Calculated properties

| compound | space group | theory | formation energy [eV/atom] |
|---|---|---|---|
| RhInBi | F-43m | r²SCAN+SOC | -0.23 |
| La4O (lanthanum oxide) | Pm-3m | mBEEF | -1.20 |